Simulation summary

Ag2Cu (I4/mcm) was studied in vdW-DF-C09 (remark: without LO-TO splitting), where its highest zone-center phonon frequency equals 293 cm⁻¹. Zn2Si (Fm-3m) was studied in PET-MAD-S 1.6 (machine-learned potential) (remark: without LO-TO splitting), where its highest zone-center phonon frequency equals 211 cm⁻¹.